Computed values

TiGeSi2O8 [P3m1, No. 156], cell parameters taken from SnGeSi2O8 / r2SCAN / mean distance to the nearest neighbour 1.681 Å / mean distance from the Ti site to its 4 nearest neighbours 1.799 Å